Crystal & Space group & Case & Theory & Result \\
\hline
CsMgH3 & R-3m & (10-14) facet, outermost layer a half-occupied layer of Mg2H2, subsurface 2 H & DFT-r2SCAN & directionally averaged tensile surface stress -0.1 N/m \\
W2MoSe2S4 & P-6m2 & F_S center, Wyckoff site 2h, x = 1/3, y = 2/3, z = 0.41 & DFT-HSE06 & (+1/0) thermodynamic transition level above the valence band edge 0.46 eV; donor ionization energy (+1/0) 1.02 eV \\